Simulation summary

Crystal & Symmetry & Case & Theory & Remark & Result \\
\hline
Mn3Pt & P-4m2 & at 600 kelvin & r2SCAN & metallic, and in good metals electrons carry most of the heat; by PBEsol, their part is 8.2 W/(m K) at 300 K; the lattice part leaves out scattering by electrons, so may be too high & lattice thermal conductivity κL 3.3 W/(m·K); isotopically pure κph 3.3 W/(m·K); lattice contribution to the thermal conductivity with 100 nm grains 2.9 W/(m·K); phonon thermal diffusivity 1.2 mm²/s; isochoric volumetric heat capacity 2.80 MJ/(m³ K); heat-capacity-weighted mean anharmonic linewidth relative to frequency (%) 2.9 \\
CCdN2 & R-3m & electrons as charge carriers & HSE06 with spin–orbit coupling & - & peak relaxation-time-normalized power factor at room temperature 13 ×10¹⁰ W/(m K² s); peak relaxation-time-normalized power factor at 600 K 39 ×10¹⁰ W/(m K² s); peak relaxation-time-normalized power factor at 900 K 71 ×10¹⁰ W/(m K² s) \\
MnIn2AlS6 & C2/c & - & r²SCAN and PBEsol+U & - & optical permittivity ε_opt 11.8; ionic contribution to the dielectric constant 8.92; n 3.43; birefringence Δn 0.603; reflectivity below the band gap 0.301; electronic polarizability volume 39.6 Å³ per formula unit \\
AgAlS2 & R3m & - & r2SCAN & - & strongest infrared line wavenumber 319 1/cm; maximum IR mode intensity 1299 km/mol; total IR intensity 1967 km/mol; highest LO frequency of the IR-active modes 484 1/cm \\
Ba3O9W2 & R-3c & electrons as charge carriers & HSE06 with spin–orbit coupling & - & peak relaxation-time-normalized power factor at room temperature 10 ×10¹⁰ W/(m K² s); peak relaxation-time-normalized power factor at 600 K 10 ×10¹⁰ W/(m K² s); peak relaxation-time-normalized power factor at 900 K 9.4 ×10¹⁰ W/(m K² s) \\
O9Rh2Se3 & P6_3/m & at 300 kelvin & r2SCAN & - & lattice thermal conductivity κL 6.9 W/(m·K); isotopically pure κph 7.0 W/(m·K); lattice contribution to the thermal conductivity with 100 nm grains 3.6 W/(m·K); phonon thermal diffusivity 3.2 mm²/s; isochoric volumetric heat capacity 2.16 MJ/(m³ K); heat-capacity-weighted mean anharmonic linewidth relative to frequency (%) 1.8 \\
Cd5S4Te & R3m & - & r²SCAN+rVV10 & - & dNN(Cd–S) 2.52 Å; dNN(Cd–Te) 2.74 Å \\
Ga2Si2O7 & P21/c & - & r2SCAN & - & lattice vibrational free energy at 50 K 90 meV/atom; lattice vibrational free energy at 100 K 89 meV/atom; lattice vibrational free energy at 200 K 83 meV/atom; lattice vibrational free energy at 298 K 71 meV/atom; lattice vibrational free energy at 600 K 1 meV/atom; lattice vibrational free energy at 1000 K -143 meV/atom \\
CrNbO6Ta & P4_2nm & - & HSE06 & - & optical permittivity ε_opt 6.15; n 2.48; birefringence Δn 0.319; reflectivity below the band gap 0.181; electronic polarizability volume 15.2 Å³ per formula unit \\
SmMgIn & P-62m & - & r²SCAN with spin–orbit coupling & The undoped crystal's own electrons and holes change the coefficient by 10 μV/K or more up to 10²⁰ per cm³ at 300 K, up to 10²¹ at 600 K and up to 10²¹ at 900 K, and the second set's often at heavier doping and lower temperature too. Those values, of which some even have their sign reversed, hang on the overlap, and on giving electrons and holes the same relaxation time. r2SCAN can close a real gap. In the DFT code and without spin-orbit coupling, HSE06 gives these bands no gap & undoped conductivity σ along lattice vector a divided by scattering time τ at room temperature 23 ×10¹⁸ per Ω m s; undoped conductivity σ along lattice vector a divided by scattering time τ at 600 K 24 ×10¹⁸ per Ω m s; undoped conductivity σ along lattice vector a divided by scattering time τ at 900 K 27 ×10¹⁸ per Ω m s; σcc/τ at zero doping and T = 300 K 78 ×10¹⁸ per Ω m s; σcc/τ at zero doping and T = 600 K 76 ×10¹⁸ per Ω m s; σcc/τ at zero doping and T = 900 K 79 ×10¹⁸ per Ω m s \\
MgMnP4O12 & C2/c & - & r²SCAN+U & without LO-TO splitting & highest Γ-point phonon frequency 1336 1/cm \\
KO7P2Y & Cmcm & electrons as charge carriers & HSE06 with spin–orbit coupling & - & thermopower at room temperature for a doping level of 1e+18 cm⁻³ -408 μV/K; thermopower at room temperature for a doping level of 1e+19 cm⁻³ -216 μV/K; thermopower at room temperature for a doping level of 1e+20 cm⁻³ -72 μV/K \\